Simulation summary

[r2SCAN+rVV10] C12H7Cl4NO2S (space group P-1, no. 2): valence-band separation E_v1 − E_v2 = 0.00 eV
[r2SCAN shifted to the HSE06 gap] MgWO4 (magnesium wolframate) (space group P2/c, no. 13): direct optical absorption onset E_onset at 1 μm⁻¹ = 4.72 eV, theoretical absorption onset relative to the band gap = 0.31 eV, direct optical absorption onset E_onset at 10 μm⁻¹ = 4.77 eV, direct absorption coefficient at 589 nm = 0.00 per μm, ideal PCE at 0.5 μm absorber thickness (direct transitions only) = 0.0 %
[r2SCAN] AuMgSc2 (space group P4/mmm, no. 123): ratio of absorption cross-section to particle volume for a small sphere suspended in water at wavelengths of 400 to 700 nm = 24 μm²/μm³, ratio of absorption cross-section to particle volume for a small sphere suspended in water at wavelengths of 700 to 1350 nm = 6.3 μm²/μm³
[r2SCAN] Al5Ag3La2 (space group P-4m2, no. 115): mean atoms-in-molecules (AIM) basin volume for La = 23.8 Å3, mean atoms-in-molecules (AIM) basin volume for Ag = 24.9 Å3, mean atoms-in-molecules (AIM) basin volume for Al = 18.7 Å3
[HSE06] Sr3Rb3IO8 (space group R-3m, no. 166): theoretical VBM–CBM gap = 1.79 eV
[r2SCAN] cubic antiperovskite Mg3SbN: electron effective mass m* = 0.24 m0
[r2SCAN shifted to the HSE06 gap] AuBi3O6 (space group P2/m, no. 10): n_∞ = 2.43, optical dielectric constant = 5.93, 589 nm refractive index = 2.57, birefringence in the long-wavelength limit = 0.170, birefringence at a wavelength of 589 nm = 0.202, direct optical absorption onset E_onset at 1 μm⁻¹ = 2.69 eV
[r2SCAN] Co5Pt (space group Cm): nearest-neighbour spacing d(Co–Co) = 2.41 angstrom, Co–Pt nearest-neighbor distance = 2.53 angstrom
[r2SCAN] Cu3RuLa2Ge4 (space group P-4m2, no. 115): (ρλ)_max (worst transport axis) = 28.8 ×10⁻¹⁶ Ω m²
[r2SCAN+U] PuAc3Cs3O8 (space group R-3m, no. 166): Pu–O nearest-neighbor distance = 2.28 angstrom, Ac–O nearest-neighbor distance = 2.51 angstrom, Cs–O nearest-neighbor distance = 3.17 angstrom
[r2SCAN+rVV10] Sn3Rb4Cl10 (space group I4/mmm, no. 139): m_e* in the ab plane = 0.22 m0, conduction-band effective mass along c = 24 m0
[r2SCAN+rVV10 shifted to the HSE06 gap] Mg4TeSe2S (space group P-4m2, no. 115): n_∞ = 2.13, optical dielectric constant = 4.54, 589 nm refractive index = 2.22, birefringence in the long-wavelength limit = 0.015, birefringence at a wavelength of 589 nm = 0.019, Abbe no. = 17
[r2SCAN+rVV10] Sn3InSe4 (space group P4/mmm, no. 123): ratio of absorption cross-section to particle volume for a small sphere suspended in water at wavelengths of 400 to 700 nm = 9.7 μm²/μm³, ratio of absorption cross-section to particle volume for a small sphere suspended in water at wavelengths of 700 to 1350 nm = 3.5 μm²/μm³
[r2SCAN] Ga6Ca5 (space group Cmmm, no. 65): average Bader charge of Ca = 1.36 e, average Bader charge of Ga = -1.13 e
[r2SCAN] Sn3Co2Te3 (space group R-3, no. 148): mean atoms-in-molecules (AIM) basin volume for Co = 13.8 Å3, mean atoms-in-molecules (AIM) basin volume for Sn = 23.7 Å3, mean atoms-in-molecules (AIM) basin volume for Te = 30.4 Å3
[r2SCAN+rVV10] C16H24Br2N4O2S2 (space group P-1, no. 2): electron effective mass m* = 4.20 m0
[r2SCAN] Tm2SrS4 (space group Pnma, no. 62): Tm–S nearest-neighbor distance = 2.65 angstrom, Sr–S nearest-neighbor distance = 3.07 angstrom
[r2SCAN+U] Mn2MgGe4O12 (space group C2, no. 5): single-crystal elastic constant C11 = 191 GPa, single-crystal elastic constant C12 = 81.1 GPa, single-crystal elastic constant C13 = 89.8 GPa, single-crystal elastic constant C22 = 171 GPa, single-crystal elastic constant C23 = 70.8 GPa, single-crystal elastic constant C33 = 196 GPa
[r2SCAN] InAu2AgBa (space group I-4m2, no. 119): average Bader charge of Ba = 1.35 e, average Bader charge of Ag = -0.10 e, average Bader charge of Au = -0.85 e, average Bader charge of In = 0.45 e
[r2SCAN] Sr3Pt3Ga8 (space group C2/m): mean atoms-in-molecules (AIM) basin volume for Sr = 17.3 Å3, mean atoms-in-molecules (AIM) basin volume for Pt = 26.2 Å3, mean atoms-in-molecules (AIM) basin volume for Ga = 18.1 Å3
[r2SCAN] Au5Cu4Pt (space group P4/mmm, no. 123): density of states at the Fermi level with spin-orbit coupling = 0.34 per eV per atom
[r2SCAN] Zn7Pt4Ba3 (space group C2/m, no. 12): ε_1 at 633 nm = -3.5, ε″(633 nm) = 16
[r2SCAN+U+rVV10] MnAgTl2Br5 (space group Cmc2_1, no. 36): Mn-projected spin moment magnitude from a calculation with spin-orbit coupling = 4.58 μ_B
[r2SCAN] Ni2ScB4 (space group Immm, no. 71): volume per atom = 8.8 Å3/atom
[r2SCAN+U] Ba5SrLa2Fe4O15 (space group Cc): effective mass of holes at 21° to the c-axis = 10 m0, hole eff. mass (b direction) = 18 m0, hole mass along an axis tilted 10° from [101] = 20 m0
[HSE06] RuCoMg2P2 (space group Ibam, no. 72): largest sphere-integrated Co moment magnitude = 0.95 μ_B, largest sphere-integrated Ru moment magnitude = 0.12 μ_B
[r2SCAN] AlNiFe2 (space group P4/mmm, no. 123): ratio of absorption cross-section to particle volume for a small sphere suspended in water at wavelengths of 400 to 700 nm = 17 μm²/μm³, ratio of absorption cross-section to particle volume for a small sphere suspended in water at wavelengths of 700 to 1350 nm = 4.4 μm²/μm³
[r2SCAN+rVV10] ZrSe2 (zirconium(IV) selenide) (space group I4/m, no. 87): electron effective mass m* = 0.71 m0
[r2SCAN] NpPbTl2F8 (space group I-4m2, no. 119): magnetic moment at the Np site = 2.65 μ_B
[r2SCAN] TaVIr2 (space group P4/mmm): largest spin magnetic moment in an atom-centered sphere = 0.83 μ_B
[r2SCAN+U] Y2FeCrO6 (space group P21/c): G-modulus = 97.1 GPa, E-modulus = 251 GPa, transverse contraction ratio = 0.29, crystallographic density D_x = 5.70 g/cc, bulk modulus B = 199 GPa, Ranganathan–Ostoja-Starzewski anisotropy index = 0.08
[HSE06] WZn2MgN4 (space group I-42m, no. 121): theoretical VBM–CBM gap = 3.60 eV